Calculated properties

Cl solute at the (20-21)[1-210] symmetrical tilt grain boundary in hcp Ru, substituting on the most compressed Ru site, one solute atom per 0.72 nm²
functional: r2SCAN meta-GGA
remark: this method missed its lab check
segregation energy from a substitutional site in bulk Ru (negative if bound): -0.30 eV